Simulation summary

| formula | theory | remark | result |
|---|---|---|---|
| a-(Al$_{0.6}$Y$_{0.4}$)$_{2}$O$_{3}$ | r2SCAN+rVV10 | a learned potential made the glass; this method failed its lab check; its conductivities tend to be low | Allen–Feldman (AF) thermal conductivity at T = 300 K 1.00 W/(m·K); thermal diffusivity at 300 K 0.427 mm²/s |
| iron-niobium-boron amorphous alloy (78 at.% Fe, 10 at.% Nb and 12 at.% B) | r²SCAN | a learned potential made the glass | constant-volume specific heat (harmonic approximation, 100 K) 0.228 kJ/(kg K); constant-volume specific heat (harmonic approximation, 150 K) 0.314 kJ/(kg K); constant-volume specific heat (harmonic approximation, 200 K) 0.362 kJ/(kg K); constant-volume specific heat (harmonic approximation, 250 K) 0.391 kJ/(kg K); constant-volume specific heat (harmonic approximation, 300 K) 0.409 kJ/(kg K); constant-volume specific heat (harmonic approximation, 400 K) 0.429 kJ/(kg K) |